Within r2SCAN+rVV10, Pb4Te4SeS in P2/m is found to have a computed band gap of 0.00 eV.